First-principles data

Compound & Case & Functional & Remark & Result \\
\hline
N_O + H near the interface of amorphous Al2O3 on amorphous InGaZnO4 & 0.6 Å into the a-InGaZnO4 from interface 2 & HSE & one site in one model; includes a wider rearrangement of the stack; an unsure charge correction; the passivant doesn't stay bonded at the defect; not checked against measurements & binding energy with respect to atomic H (positive = exothermic binding), q = +3 → +3 3.78 eV; binding energy with respect to atomic H (positive = exothermic binding), q = +2 → +2 4.51 eV \\
C on Ga's site with added H near the interface of SiO2 on the polar faces of GaN & 3.7 Å into the GaN from interface 1, the Ga face, (0001), of GaN against SiO2 & HSE & one site in one model; the passivant doesn't stay bonded at the defect; not checked against measurements & binding energy with respect to atomic H (positive = exothermic binding), q = +2 → +2 4.40 eV; binding energy with respect to atomic H (positive = exothermic binding), q = +1 → +1 2.64 eV; energy released on binding a free H atom when E_F lies at the top of the GaN valence band 4.40 eV; energy cost of removing the bound H as a free atom with E_F at mid-gap of GaN 3.15 eV \\